At the PBE0-D3(BJ) level, gaseous Ga(iPr-fmd) (iPr-fmd: N,N'-diisopropylformamidinato) shows a R(Ga-N), central atom-ligand of 2.153 Å, an IAO partial charge of the central Ga atom of 0.30 e and a QTAIM charge on the central Ga of 0.65 e.
According to B3LYP-D4/C-PCM, TS1 (aqueous Ga–N cleavage by H2PO4⁻, Ga(OH)2(H2O)-NHGa(OH)2(H2O) cluster model of GaN) (3 further explicit waters, etchant at 1 mol/L, a path on which the metal first binds the new group; at this point: Ga-O forms) has a r(Ga–N_leaving) of 1.955 Å, an unsigned wavenumber of the imaginary mode of 58 cm^-1, a r(Ga–O, forming) of 2.719 Å and an attack angle relative to the bond to the leaving group of 75 °.
According to B3LYP-D4/C-PCM, the intermediate formed during Ga–N scission of the GaN model cluster Ga(OH)2(H2O)-NHGa(OH)2(H2O) by aqueous HCl (3 further explicit waters, etchant at 1 mol/L, its parts already together, a path on which the metal first binds the new group; at this point: with the bond whole and a new group other than water on the metal) has a r(Ga–N_leaving) of 1.965 Å, a Ga–Cl bond distance (new bond) of 2.232 Å and an angle θ between the newly formed bond and the bond to the leaving group (LG) of 107 °.
At the B3LYP-D4/C-PCM level, the first transition state in the aqueous oxidation of the Ga-N bond of Ga(OH)2(H2O)-NH2 (a cluster model of GaN) by H2O2 (3 further explicit waters, etchant at 1 mol/L, multistep oxidation; at this point: Ga-O forms and 2 H transfers) shows a r(Ga–N_leaving) of 2.093 Å, an unsigned wavenumber of the imaginary mode of 793 cm^-1, a r(Ga–O, forming) of 2.151 Å and an attack angle relative to the bond to the leaving group of 177 °.
At the B3LYP-D4/C-PCM level, the first TS of the aqueous GaCl2(H2O)-NH2 + H3PO4 reaction (Ga-N bond breaking, cluster model of GaN) (3 further explicit waters, etchant at 1 mol/L, a path on which the metal first binds the new group; at this point: Ga-O forms) shows a r(Ga–N_leaving) of 1.983 Å, an unsigned wavenumber of the imaginary mode of 81 cm^-1, a r(Ga–O, forming) of 2.611 Å and an attack angle relative to the bond to the leaving group of 71 °.
At the B3LYP-D4/C-PCM level, the transition state in the aqueous cleavage of the Ga-N bond of GaCl2(H2O)-NH2 (a cluster model of GaN) by acid hydrolysis with H3O⁺ (3 further explicit waters, etchant at 1 mol/L, hydrolysis; at this point: Ga-N breaks and H transfer) shows a r(Ga–N_leaving) of 2.868 Å and an unsigned wavenumber of the imaginary mode of 185 cm^-1.
At the B3LYP-D4/C-PCM level, the intermediate in the aqueous cleavage of the Ga-N bond of Ga(OH)2(H2O)-NHGa(OH)2(H2O) (a cluster model of GaN) by H2O2 (keeping its O-O bond) (3 further explicit waters, etchant at 1 mol/L, a path on which the metal first binds the new group; at this point: with the bond whole and a new group other than water on the metal) shows a r(Ga–N_leaving) of 1.972 Å.
According to B3LYP-D4/C-PCM, the first transition state in the aqueous cleavage of the Ga-N bond of Ga(OH)2(H2O)-NHGa(OH)2(H2O) (a cluster model of GaN) by NH2OH (by its O) (3 further explicit waters, etchant at 1 mol/L, a path on which the metal first binds the new group; at this point: Ga-O forms) has a r(Ga–N_leaving) of 1.978 Å, an unsigned wavenumber of the imaginary mode of 97 cm^-1, a r(Ga–O, forming) of 2.774 Å and an attack angle relative to the bond to the leaving group of 79 °.
At the PBE0-D3(BJ) level, gaseous [Ga(NEtMe)]2 shows a R(Ga-N), central atom-ligand of 2.141 Å, an IAO partial charge of the central Ga atom of 0.26 e, a QTAIM charge on the central Ga of 0.61 e and a distance between the two central atoms of 3.259 Å.
According to PBE0-D3(BJ), gaseous Ga(hmds)3 (hmds: bis(trimethylsilyl)amido) has a R(Ga-N), central atom-ligand of 1.854 Å, an IAO partial charge of the central Ga atom of 0.96 e and a QTAIM charge on the central Ga of 1.71 e.
According to B3LYP-D4/C-PCM, the transition state in the aqueous cleavage of the Ga-N bond of Ga(OH)2(H2O)-NH2 (a cluster model of GaN) by acid hydrolysis with H3O⁺ (3 further explicit waters, etchant at 1 mol/L, hydrolysis; at this point: Ga-N breaks and H transfer) has a r(Ga–N_leaving) of 2.883 Å and an unsigned wavenumber of the imaginary mode of 194 cm^-1.
According to B3LYP-D4/C-PCM, the second intermediate in the aqueous cleavage of the Ga-N bond of Ga(OH)2(H2O)-NHGa(OH)2(H2O) (a cluster model of GaN) by oxalic acid (3 further explicit waters, etchant at 1 mol/L, a path on which the metal first binds the new group; at this point: with the bond whole and a new group other than water on the metal) has a r(Ga–N_leaving) of 1.955 Å.
According to ωB97X-D3(BJ), the gas-phase protolysis GaF3 + N2H4 → Ga(NH2NH)F2 + HF has a d(Ga–N) of the new bond in the first product of 1.80 Å, a Mayer bond order of the new Ga-N bond in the first product of 1.31, a Hirshfeld charge of Ga in the first product of 0.71 e, a length of the newly formed H–F bond in the second product of 0.93 Å and a second-product Mayer bond order for the newly created H–F bond of 0.97.
At the B3LYP-D4/C-PCM level, the first transition state in the aqueous cleavage of the Ga-N bond of Ga(OH)2(H2O)-NHGa(OH)2(H2O) (a cluster model of GaN) by HO2⁻ (keeping its O-O bond) (3 further explicit waters, etchant at 1 mol/L, a path on which the metal first binds the new group; at this point: Ga-O forms and H transfer) shows a r(Ga–N_leaving) of 2.000 Å, an unsigned wavenumber of the imaginary mode of 618 cm^-1, a r(Ga–O, forming) of 2.088 Å and an attack angle relative to the bond to the leaving group of 106 °.
According to B3LYP-D4/C-PCM, the transition state in the aqueous cleavage of the Ga-N bond of Ga(OH)2(H2O)-NHGa(OH)2(H2O) (a cluster model of GaN) by water (helped by NH3) (3 further explicit waters, etchant at 1 mol/L, hydrolysis; at this point: Ga-N breaks) has a r(Ga–N_leaving) of 2.877 Å and an unsigned wavenumber of the imaginary mode of 109 cm^-1.